half-Heusler TiPtGe (space group F-43m) (at 3 GPa) was studied in PET-OMat-S (machine-learned potential), where its volume per atom equals 18 Å^3/atom.